First-principles data

Lanthanum-site vanadium in A-La2O3 (M_tot = 1 μ_B at q = +1, M_tot = 2 μ_B at q = 0) was studied in DD-r²SCAN, where its (0/1+) defect level above the top of the valence band equals 3.27 eV and its (0/1+) defect level below the bottom of the conduction band equals 2.76 eV.
An interstitial chlorine atom (Cl_i) in AlGa7As8 (F-43m) (ordered phase of the alloy) was studied in hybrid DFT (HSE06) (remark: a lower state may be missing; spin-orbit coupling matters here, and is left out; this method missed its lab check), where its (1−/1+) defect level above the top of the valence band equals 0.94 eV and its (1−/1+) defect level below the bottom of the conduction band equals 0.54 eV.
Tin-site gallium (Ga_Sn) in rutile SnO2 (P4_2/mnm) was studied in DD-RSH-CAM (remark: the carriers may be the host's own; a charge may not be stable; the host's gap may be too wide; this method missed its lab check), where its (0/1+) defect level above the top of the valence band equals 1.62 eV and its (0/1+) defect level below the bottom of the conduction band equals 2.53 eV.
Silicon-site vanadium in 3C-SiC (F-43m) (M_tot = 1 μ_B at q = 0, M_tot = 2 μ_B at q = -1) was studied in DD-r²SCAN, where its (1−/0) defect level above the top of the valence band equals 2.15 eV and its (1−/0) defect level below the bottom of the conduction band equals 0.46 eV.
Within r²SCAN+rVV10 with spin–orbit coupling, free-standing monolayer phosphorene with an Sn adatom (remark: such values missed their lab check) is found to have a (0/1+) defect level above the top of the valence band of 0.36 eV, a (0/1+) defect level below the bottom of the conduction band of 0.67 eV and an ε(+1/0) − E_vac of -4.83 eV.
Within hybrid DFT (HSE06), Ag on Al's site in YAl3N4 (Cm) (an ordered alloy, on the 2a site with 4 N neighbours at a mean 1.96 Å) (remark: less sure for a partly filled d or f shell; the host's gap may be too narrow) is found to have a (0/3+) defect level above the top of the valence band of 0.78 eV, a (0/3+) defect level below the bottom of the conduction band of 2.95 eV, a (1−/0) defect level above the top of the valence band of 0.85 eV, a (1−/0) defect level below the bottom of the conduction band of 2.88 eV, a (2−/1−) defect level above the top of the valence band of 1.34 eV and a (2−/1−) defect level below the bottom of the conduction band of 2.39 eV.
Germanium-site ruthenium (Ru_Ge) in rutile GeO2 (M_tot = 2 μ_B at q = 0, M_tot = 1 μ_B at q = -1) was studied in DD-r²SCAN, where its (1−/0) defect level above the top of the valence band equals 3.46 eV and its (1−/0) defect level below the bottom of the conduction band equals 1.54 eV.
An interstitial nickel atom (Ni_i) in bixbyite Dy2O3 was studied in hybrid DFT (HSE06) (remark: a lower state may be missing; less sure for a partly filled d or f shell; the host's gap may be too narrow; this method missed its lab check), where its (1+/2+) defect level above the top of the valence band equals 2.75 eV, its (1+/2+) defect level below the bottom of the conduction band equals 2.71 eV, its (0/1+) defect level above the top of the valence band equals 3.82 eV and its (0/1+) defect level below the bottom of the conduction band equals 1.64 eV.
Within r²SCAN+rVV10 with HSE06 band edges, molybdenum-site silver (Ag_Mo) in 2H-MoSe2 (remark: not converged with the cell's size; less sure for a partly filled d or f shell) is found to have a (0/1+) defect level above the top of the valence band of 0.23 eV and a (0/1+) defect level below the bottom of the conduction band of 1.16 eV.
C on Si's site next to C on Si's site in beta-Si3N4 (P63/m) (net spin 1 μB at charge +1 and 0 μB at charge 0, in a metastable form at charge 0) was studied in DD-r²SCAN (remark: the pair isn't bound at some charges), where its (0/1+) defect level above the top of the valence band equals 2.06 eV and its (0/1+) defect level below the bottom of the conduction band equals 4.89 eV.
Within DFT (r2SCAN), a sodium–sodium defect pair (Na_Ca–Na_Ca) in cubic CaF2 (most stable geometry for each charge state) (remark: the spin is unsure; not checked against measurements) is found to have a (1−/0) defect level above the top of the valence band of 0.35 eV, a pressure coefficient of the (0/-1) charge transition level with respect to the valence band edge of -1 meV/GPa and a pressure coefficient of the (0/-1) transition level relative to the conduction band, as depth below the CBM of 68 meV/GPa.
Mn on Zr's site in monoclinic ZrO2 (P21/c) (net spin 3 μB at charge 0 and 4 μB at charge -1) was studied in DD-r²SCAN, where its (1−/0) defect level above the top of the valence band equals 2.17 eV and its (1−/0) defect level below the bottom of the conduction band equals 3.84 eV.
Within G0W0@r²SCAN + r²SCAN relaxation energies, tungsten-site cadmium (Cd_W) in WO3 (P2_1/c) (remark: a charge may not be stable; the host's gap is unsure; the carriers probably lie mostly on the host's atoms; a doubtful quasiparticle; not converged with the cell's size; not checked against measurements) is found to have a (0/1+) defect level above the top of the valence band of 0.87 eV.
Within dielectric-dependent range-separated hybrid r²SCAN, Zn on In's site beside a vacancy of Se in free-standing monolayer InSe (remark: such values missed their lab check) is found to have a (0/1+) defect level above the top of the valence band of 1.34 eV, a (0/1+) defect level below the bottom of the conduction band of 1.84 eV, an ε(+1/0) − E_vac of -5.60 eV, a (1−/0) defect level above the top of the valence band of 1.72 eV, a (1−/0) defect level below the bottom of the conduction band of 1.46 eV and an ε(0/-1) − E_vac of -5.23 eV.
Within DD-r²SCAN, nitrogen-site chlorine (Cl_N) in AlN (total magnetic moment 1 μB for q = +1 and 0 μB for q = 0, metastable configuration at q = 0) is found to have a (0/1+) defect level above the top of the valence band of 5.86 eV and a (0/1+) defect level below the bottom of the conduction band of 0.78 eV.
Within HISS, aluminum-site scandium (Sc_Al) in alpha-Al2O3 (R-3c) (M_tot = 0 μ_B at q = 0, M_tot = 1 μ_B at q = -1) (remark: this method missed its lab check) is found to have a (1−/0) defect level above the top of the valence band of 8.20 eV and a (1−/0) defect level below the bottom of the conduction band of 1.25 eV.